First-principles data

- (101)-oriented α-cristobalite SiO<sub>2</sub> with 4.9 single surface silanol groups per square nanometer, etch step (*O)2(*S)SiF + H(g) → (*O)2SiHF + *S• (H• breaking the Si-S back bond, from the Si side; S in place of one of the site's O neighbours), A<sub>cell</sub> = 1.63 nm²: transition-state theory on RPBE//r2SCAN+rVV10 (remark: r2SCAN+rVV10 missed its lab check on barriers; a lower path may exist; semilocal DFT tends to lower or remove radicals' barriers) log₁₀[r(1 Torr, 25 °C)/s⁻¹] for reaction from the gas phase (r per free site) -5.5, log₁₀[r(1 Torr, 250 °C)/s⁻¹] for reaction from the gas phase (r per free site) -1.1, log₁₀[r(1 Torr, 600 °C)/s⁻¹] for reaction from the gas phase (r per free site) 1.1
- Ge(111) terminated with one H per outermost Ge atom, etch step (*Ge)3Ge(CH3) + HCl(g) → (*Ge)2GeCl(CH3) + *GeH (HCl breaking the Ge-Ge back bond), 1.25 nm² slab cell: transition-state theory on r2SCAN+rVV10 (remark: this method missed its lab check on barriers; a lower path may exist) log10 of the rate of passing over the activation barrier in s⁻¹ per available site, gas reactant at 1 Torr, 25 °C -23.8, log10 of the rate of passing over the activation barrier in s⁻¹ per available site, gas reactant at 1 Torr, 250 °C -12.4, log10 of the rate of passing over the activation barrier in s⁻¹ per available site, gas reactant at 1 Torr, 600 °C -6.2, lg(k/s⁻¹) at 25 °C, reactant already adsorbed -17.1